Compound, Space group, Case, Functional, Remark, Metastable (-/2-) thermodynamic transition level above the valence band edge [eV], Metastable (2-/3-) thermodynamic transition level above the valence band edge [eV]
monoclinic HfZrO₄, Pc, "defect pair of a tantalum dopant on a hafnium site and a vacancy on the zirconium sublattice, alloy with ordered site occupancy", r2SCAN, Ta_Hf–v_Zr can rearrange into a lower defect, 1.04, 0.87